Simulation summary

PBE0-D3(BJ)//ωB97X-D3(BJ) run on CHF2⁻ + CF2 channel of dissociative attachment to CHF2CF2 in the gas phase, parent molecule: 1,1,2,2-tetrafluoroethyl radical (remark: not checked against measurements) finished: thermodynamic threshold energy at 0 K = 2.03 eV
RPBE on rescaled r²SCAN geometries run on Al3Nb (No. 139), neutral Nb vacancy (VNb), μ_Nb taken from the elemental phase (remark: not checked against measurements) finished: energy of formation = 2.4 eV
RPBE//rev-vdW-DF2 run on Langmuir–Hinshelwood step IrF6* + BH2* → IrF5* + BH2F* on Ir(211) (remark: DFT didn't follow the whole path; further bonds break past the saddle) finished: ETS − EIS, with the reactants adsorbed separately as the initial state = 0.51 eV
r²SCAN+rVV10 run on amorphous HfO2 surface at a coverage of 6.7 OH per nm², Cl atom (in Cl3Hf; bonded to Hf, and to Hf of the surface) of the adsorbed product of the step O-H* + HfCl4 → O-HfCl3* + HCl, adsorbate coverage of 0.84 per nm² (remark: one small patch, and a learned potential made the glass; the product may have lower forms) finished: Cl-Hf bond distance = 2.47 Å, d(Cl–Hf_surf) = 2.88 Å, perpendicular height above the outermost heavy atom of the adsorbate-free substrate = -0.5 Å
HSE06 on r²SCAN geometries run on amorphous In-Ga-Zn-O (In:Ga:Zn = 5:1:6), Zn atom (neighbours O at 1.95, 2.03, 2.03 and 2.06 Å; nearest metal In at 2.97 Å; 3.75 Å from the defect) at an O vacancy (charge +2; the missing O was bonded to 4 In; nearest metals In at 1.8 Å, In at 2.2 Å, In at 2.2 Å, In at 2.8 Å and In at 3.6 Å) (remark: such values missed their lab check; a learned potential made the glass; includes a lasting rearrangement of the glass) finished: nuclear quadrupole coupling constant C_Q of ⁶⁷Zn = -16.2 MHz, electric field gradient asymmetry parameter = 0.79
PBE0-D3(BJ)//ωB97X-D3(BJ) run on gas-phase ligand-exchange reaction TiCl4 + AlI3 → TiCl3I + AlClI2 (remark: not checked against measurements) finished: molar reaction enthalpy ΔrH at T = 298 K = 1.9 kJ mol⁻¹
LAK + Boltzmann transport with a constant mean free path run on Heusler InMgNi2, structure optimized with r2SCAN (remark: the same calculation in r2SCAN missed its lab check; the mean Hall coefficient's sign depends on the scattering that is assumed) finished: ordinary Hall effect (OHE) coefficient at 295 K (weak field, negative for electrons) = 0.119 ×10⁻¹⁰ m³/C
PBE0-D3(BJ) run on the gas-phase reaction HfBr4 + H2O → HfBr3(OH) + HBr finished: size of the imaginary frequency along the reaction coordinate at the transition state = 396 cm^-1, length of the O-H bond being cleaved at the first-order saddle point = 1.436 Å, length of the Hf-Br bond being cleaved at the first-order saddle point = 2.997 Å, interatomic distance between bromine and hydrogen in the transition state, for the bond that forms = 1.541 Å, interatomic distance between hafnium and oxygen in the transition state, for the bond that forms = 1.995 Å
rev-vdW-DF2//r²SCAN+rVV10 run on SiC (4H polytype, (0001) face, H-covered), neutral O atom on C's site, 0.98 nm² surface cell (remark: r2SCAN+rVV10 missed its lab check; includes a rearrangement of the surface) finished: segregation energy from the sixth atomic layer to the second atomic layer (negative if favourable) = -0.70 eV, segregation energy from the sixth atomic layer to the fourth atomic layer (negative if favourable) = -0.08 eV
ωB97M-V//ωB97X-D3(BJ) run on gas-phase dissociative electron attachment e⁻ + n-C3F7I → n-C3F7 + I⁻, parent molecule: heptafluoro-1-iodopropane (remark: not checked against measurements) finished: thermodynamic threshold energy at 0 K = -0.78 eV
r²SCAN+rVV10 run on initially clean amorphous Al2O3 after adsorption of 2.7 HCl/nm², surface unit cell of 1.11 nm² (remark: a rebuilt layer, which a real surface needn't reach; one patch of a glass that a learned potential made) finished: mean Bader charge of added Cl bonded to 1 Al = -0.82 e, mean Cl-Al bond distance for added Cl coordinated to 1 Al = 2.137 Å
transition-state theory on ωB97M-V//r²SCAN+rVV10 run on hydroxylated monoclinic ZrO2(-111), with 4.5 bridging OH per nm², methoxo(methyl)bis(methylcyclopentadienyl)hafnium adsorbed, 1.33 nm² cell (remark: not checked against measurements; includes a rearrangement of the surface) finished: activation energy for molecular desorption from the Arrhenius equation at 250 °C = 1.72 eV, base-10 logarithm of the rate constant for desorption of the intact molecule in s⁻¹ at 150 °C = 1.1, base-10 logarithm of the rate constant for desorption of the intact molecule in s⁻¹ at 250 °C = 5.0, base-10 logarithm of the rate constant for desorption of the intact molecule in s⁻¹ at 350 °C = 7.7, base-10 logarithm of the rate constant for desorption of the intact molecule in s⁻¹ at 450 °C = 9.6
PBE0-D3(BJ)//ωB97X-D3(BJ) run on gas-phase ion-pair formation e⁻ + Se(OMe)2 → Se(OMe)⁻ + OCH3⁺ (rearranged) + e⁻ (remark: not checked against measurements) finished: thermodynamic threshold energy at 0 K = 7.87 eV
optB88-vdW//r²SCAN+rVV10 run on pristine C54-TiSi2(001), reaction Hf(NEtMe)4 → C12H31HfN4* + H* (by C-H scission, with further changes of bonds; Hf(NEtMe)4 = tetrakis(ethylmethylamido)hafnium), 1.57 nm² surface unit cell (remark: not checked against measurements; other bonds change too; the slab has a lower form) finished: final-state energy with products adsorbed, relative to reactants at infinite separation = -2.33 eV
r²SCAN+rVV10 run on SiMe3(NHSiMe3) adsorbed on a free monolayer of h-BN, coverage 0.74 × 10¹⁴ cm⁻², molecular state finished: minimum nonbonded H(ads)···B(surf) distance = 2.73 Å
PBE0-D3(BJ)//ωB97X-D3(BJ) run on electron-impact dissociative attachment of RuF(CO) gas forming Ru(CO) and F⁻ (remark: not checked against measurements) finished: thermodynamic threshold energy at 0 K = 1.04 eV
ωB97M-V//ωB97X-D3(BJ) run on gas-phase dissociation MoCp2H2⁺ → MoCpH2⁺ (rearranged) + Cp (remark: not checked against measurements) finished: ΔE_diss(0 K) = 5.38 eV
r²SCAN+rVV10 on r²SCAN geometries run on interstitial Al in amorphous SiO2, q = +3, EF = Eg/2 above the VBM, average of the lowest-energy sites of all cells (remark: not checked against measurements; a learned potential made the glass) finished: E_sol (ref. bulk Al) = 3.51 eV, formation energy with μ_Al set to the energy of an isolated Al atom = -0.22 eV
HSE06 (partly with r²SCAN force constants) + T-matrix and Boltzmann transport run on diamond cubic Si (Fd-3m), Cu on Si's site, charge -1, no free-carrier scattering, 1e20 defects/cm³ (remark: the same calculation in r2SCAN missed its lab check on dopants that give free carriers; rough, as its electronic state depends on the k-points; the force constants are rough) finished: mode-averaged phonon-defect scattering rate at 1 THz with only the interatomic force constants (IFCs) perturbed = 1.7 ns⁻¹, mode-averaged phonon-defect scattering rate at 1.5 THz with only the interatomic force constants (IFCs) perturbed = 15 ns⁻¹, mode-averaged phonon-defect scattering rate at 2 THz with only the interatomic force constants (IFCs) perturbed = 130 ns⁻¹, mode-averaged phonon-defect scattering rate at 3 THz with only the interatomic force constants (IFCs) perturbed = 220 ns⁻¹, mode-averaged phonon-defect scattering rate at 4 THz with only the interatomic force constants (IFCs) perturbed = 140 ns⁻¹, mode-averaged phonon-defect scattering rate at 6 THz with only the interatomic force constants (IFCs) perturbed = 100 ns⁻¹
harmonic transition-state theory on rev-vdW-DF2 run on reaction Ni(iPr-amd)2* → Ni(CH3CH(CH3)NC(CH3)NC(CH3)CH3)(iPr-amd)* + H* on Al/Ni-terminated NiAl(110), iPr-amd: N,N'-diisopropylacetamidinate (remark: this method missed its lab check on barriers) finished: log10(k1/s⁻¹), forward step, T = 200 °C = 3.2, log10(k1/s⁻¹), forward step, T = 300 °C = 5.0, log10(k1/s⁻¹), forward step, T = 400 °C = 6.3, common logarithm of the rate constant of the back reaction in s⁻¹ per site, at 300 °C and unit coverages = -1.2, reactive sticking coefficient at 300 °C (log10) = 0.0
r²SCAN+rVV10 run on Pca2_1 ZrO2 with 12.5 cat.% Y clustered on adjacent cation sites and compensating V_O on 3.12% of O sites, Pbcm-mediated uniform switching, O displaced through the metal planes, Zr28Y4O62 supercell, no external stress (remark: not checked against measurements; the polar phase is strongly distorted) finished: ferroelectric switching barrier = 159.9 meV per formula unit, ΔE(reversed − initial), same dopant site occupancy = 12.4 meV per formula unit, half the switched polarization along c = 73.4 μC/cm²
r²SCAN-D4//PBE0-D3(BJ) run on gas-phase reaction Fe(PF3)3 → Fe(PF3)2 + PF3 (remark: this method missed its lab check) finished: bond dissociation enthalpy at 298 K = 177.1 kJ mol⁻¹
optB88-vdW//rev-vdW-DF2 run on surface reaction CH3N(CH2)CH3* + O* ⟶ CH3N(CH2)CH2* + OH* on the Mo(110) slab (remark: the same calculation in rev-vdW-DF2 missed its lab check) finished: ETS − EIS, with the reactants adsorbed separately as the initial state = 1.40 eV
ωB97X-D3(BJ) run on gaseous Te(OH)(OEt)⁻, doublet, anion of: ethoxo(hydroxo)tellurium finished: zero point energy (ZPE) = 2.219 eV